- β-Si3N4(0001) functionalized with NH2 at 6.0/nm² and NH at 6.0/nm², band of the C-C stretch of CH3 bonded to C (mixed with the N-C stretch of CH3 bonded to N; one mode per cell) at the reacting site after the step N-Hf(NH2)(NEtMe)2* + NH3 → N-Hf(NH2)2(NEtMe)* + HNEtMe (earlier: Hf(NEtMe)4 binds at N-H and loses NEtMe as HNEtMe, then NH3 replaces the grafted group's NEtMe with NH2, releasing HNEtMe), computational cell 1.5 nm² in area: PBEsol (remark: such values missed their lab check in r2SCAN+rVV10; the product may have lower forms) harmonic wavenumber 1037 cm^-1
- H/Si(111) (H-capped everywhere but the reacting site), band of the bend of SiH bonded to three Si (4 modes per cell) beside the reacting site before the step SiHCl3(g) → SiHCl2* + Cl* (at two neighbouring top atoms (bare Si and bare Si)), computational cell 1.2 nm² in area: PBEsol intensity-weighted average harmonic wavenumber 590 cm^-1
- H/Ge(110) (H-capped everywhere but the reacting site), loss peak (mostly the Ge-H stretch of GeH bonded to three Ge; the higher in wavenumber of 2 such) in the infrared difference spectrum (after less before, reacting groups only, field normal to the surface, 20 cm-1 line width) of the step BH3(g) → BH2* + H* (at two bonded surface atoms (bare Ge and bare Ge)), computational cell 1.4 nm² in area: r2SCAN+rVV10 (remark: the product may have lower forms) harmonic wavenumber 2038 cm^-1
- GaN, (Be_Ga + F_i) complex, charge -1, Cs symmetry, local vibrational mode: the 2nd highest of 7: PBEsol at r2SCAN's lattice (remark: may lie within the host's longitudinal optical band) harmonic wavenumber 752 cm^-1
- bixbyite In2O3, point defect F_i, charge 0, C1 symmetry, local vibrational mode: the 2nd highest of 2, in a phonon gap: HSE06 at r2SCAN's lattice (remark: its lab check passed, but had no case like this) harmonic wavenumber 269 cm^-1
- o-HfO2 [Pca21], (Sc_Hf + Si_Hf) complex, charge -2, C1 symmetry, local vibrational mode: the only one, mainly a stretch of O-Si: r2SCAN (remark: its lab check passed, but had no case like this; may lie within the host's longitudinal optical band) harmonic wavenumber 831 cm^-1, harmonic LVM frequency ω with ³⁰Si instead of ²⁸Si as the defect Si atom 826 cm^-1, harmonic LVM frequency with one ¹⁶O located 1.68 Å from the defect Si replaced by ¹⁸O 803 cm^-1
- AlN(10-10), with one OH on each top Al and one H on each top N, band of the Al-O stretch of OH bonded to Al and Hf (one mode per cell) at the reacting site after the step O-H* + HfCl4 → O-HfCl3* + HCl, 0.9 nm² cell: HSE06-D3(BJ) (remark: the product may have lower forms) harmonic wavenumber 721 cm^-1
- bare Mo(110), band of the symmetric W-F stretch of F bonded to Mo and W (one mode per cell) at the reacting site before the step WF4* → WF3* + F* (earlier: WF6 dissociates at its bond to F, then the fragment gives F to the face), 1.1 nm² cell: rev-vdW-DF2 (remark: such values missed their lab check in r2SCAN+rVV10) harmonic wavenumber 503 cm^-1
- Ir(111) with fcc-site O at one-quarter-monolayer coverage in a (2×2) arrangement, band of the bend of CH bonded to two C, Ir and Pt (mixed with the C-C stretch of CH bonded to two C and Pt; C-C stretch of CH2 bonded to C and Ir; the highest in wavenumber of 4 such; one mode per cell) at the reacting site after the step Pt(MeCp)Me3 → C9H15Pt* + H* (Pt(MeCp)Me3 dissociates at a C-H bond of the ring's methyl), computational cell 1.0 nm² in area: r2SCAN+rVV10 (remark: such values missed their lab check in r2SCAN+rVV10; the product may have lower forms) harmonic wavenumber 1190 cm^-1
- hexagonal La2O3 [P-3m1], Al on La's site next to a vacancy of O, charge 0, at a 4-fold site of O, C1 but nearly Cs symmetry, local vibrational mode: the highest of 2, mainly a stretch of O-Al: RPBE at r2SCAN's lattice (remark: its lab check passed, but had no case like this; may lie within the host's longitudinal optical band) harmonic wavenumber 554 cm^-1
- α-cristobalite SiO2(101) with 4.9 single silanols per nm², band of the N-H stretch of NH bonded to N and Ru (one mode per cell) at the reacting site after the step O-Ru(EtCp)* + N2H4 → O-Ru(NHNH2)* + EtCpH (earlier: Ru(EtCp)(dmpd) binds at O-H and loses dmpd as Hdmpd; dmpd = 2,4-dimethylpentadienyl), 1.6 nm² cell: r2SCAN+rVV10 (remark: such values missed their lab check in r2SCAN+rVV10; the product may have lower forms) harmonic wavenumber 3373 cm^-1, Morse estimate of the anharmonic vibrational wave number 3197 cm^-1, harmonic frequency with H replaced by D 2469 cm^-1
- a-InGaZnO4 (6.9 OH/nm²), band of the rock of SiH2 bonded to two O (mixed with the skeletal bend at SiH2 bonded to two O; one mode per cell) at the reacting site after the step O-H* + O-SiH2(NHtBu)* → (O)2SiH2* + tBuNH2 (earlier: SiH2(NHtBu)2 binds at O-H and loses NHtBu as tBuNH2), computational cell 1.2 nm² in area: r2SCAN+rVV10 (remark: such values missed their lab check in r2SCAN+rVV10; one small patch, and a learned potential made the glass; the product may have lower forms) harmonic wavenumber 690 cm^-1